| formula | symmetry | case | theory | remark | result |
|---|---|---|---|---|---|
| Hf1 O1 Zr3 | No. 146 | - | r2SCAN+rVV10 | - | heat of formation -1.25 eV per atom |
| Ni7B3 | P63mc | (10-12) surface, no spin | r2SCAN meta-GGA | - | surface formation energy 2.38 J/m2 |
| N1 Y1 Zr3 | No. 221 | - | r2SCAN meta-GGA | - | shear modulus G 51 GPa; Young's modulus 134 GPa |
| monoclinic indium tantalate | - | gap: HSE06 | the Bethe-Salpeter equation (on r2SCAN's bands, from HSE06's gap) | - | energy of the lowest optically active exciton (with Eg from HSE06) 4.87 eV |
| La4Pd3Sn | Pmm2 | - | r2SCAN meta-GGA | - | magnetization M 0.00 μB per atom |
| Co2 Ir1 | No. 63 | - | r2SCAN meta-GGA | - | heat of formation 0.03 eV per atom |
| Ag1 Ga1 Te3 Zn1 | No. 8 | - | r2SCAN+rVV10 | - | energy of the next band above the CBM at the same k-point, relative to the CBM 1.43 eV; minimum splitting between the top two valence bands near the VBM 0.36 eV; effective hole mass mh* along the direction of smallest mass 0.18 mₑ; effective hole mass mh* along the direction of largest mass 33.34 mₑ; abs(Ev↑ − Ev↓) 0.00 eV; splitting between the top two valence bands at the VBM 1.34 eV |
| Ta4Cu3 | P6/mmm | (10-13) surface | r2SCAN meta-GGA | - | workfunction 4.14 eV |
| O3 Sb1 Sm3 | No. 12 | - | DFT (PBEsol) | - | ΔE(f → empty bands) in the Hubbard-I limit 6.4 eV |
| NaBaGe | Cmcm | - | DFT-LDA | - | magnetization M 0.00 μB per atom |
| Ga2TeSe2 | I41md | - | r2SCAN+rVV10 | - | computed bandgap 2.00 eV |
| Bi1 Rh1 Sm1 | No. 62 | (210) face | BEEF-vdW, on RPBE's structures | - | E_ads(H) from BEEF-vdW -0.48 eV; BEEF-vdW-computed energy of adsorption for OOH 1.90 eV; difference in adsorption energies (H minus OOH) at the BEEF-vdW level -2.38 eV |
| Ge1 K1 Te5 Tl1 | No. 140 | - | r2SCAN+rVV10 | - | computed bandgap 0.06 eV |
| Ag2 Pd1 Se1 | No. 63 | - | r2SCAN meta-GGA | on (010) | r2SCAN-calculated potential of zero charge (PZC) -0.12 V; area-specific electrochemical double-layer capacitance at the r2SCAN level 8.7 μF/cm² |
| Nb3B3C | Cmcm | (010) surface | r2SCAN meta-GGA | on the Nb side of (010), O nearest to Nb, H to B | dissociation barrier of adsorbed H2O (r2SCAN) 0.09 eV; r2SCAN TS energy for H2O dissociation relative to the gas-phase molecule and clean surface -0.753 eV |
| Mo2Co3Si | P63/mmc | (0001) surface, slab: large | the study of adsorption in BEEF-vdW (on RPBE's structures) | - | BEEF-vdW ensemble standard deviation of the NH3 adsorption energy 0.17 eV |
| Ga5As3Te3 | Cm | neutral Ga vacancy, Ga-rich | r2SCAN+rVV10 | - | defect formation energy 2.09 eV |
| inverse Heusler Fe2CoSi | F-43m | - | r2SCAN meta-GGA | - | E_surf for the lowest-energy termination of the most easily formed face 2.04 J/m2; work function Φ for the most stable facet and termination 4.67 eV |
| Os1 Rh36 Sn23 | No. 146 | no spin | r2SCAN meta-GGA | - | density 10.33 g/cm^3; atomization energy per atom 4.94 eV per atom; total DOS at the Fermi energy 0.56 per eV per atom |
| Li1 N16 Nb15 | No. 42 | - | r2SCAN meta-GGA | - | atomic volume 10.6 Å3/atom |
| Dy2 In1 Se1 | No. 194 | - | r2SCAN meta-GGA | - | density 8.12 g/cm^3; energy relative to competing phases 63 meV/atom; total DOS at the Fermi energy 0.59 per eV per atom |
| Al2SeS2 | I41md | - | HSE06 hybrid DFT | - | computed bandgap 3.85 eV |
| Ti2NF2 | P-3m1 | - | r2SCAN meta-GGA | - | magnetization M 0.00 μB per atom |
| barium squarate | No. 140 | - | evGW0 | - | computed bandgap 5.94 eV |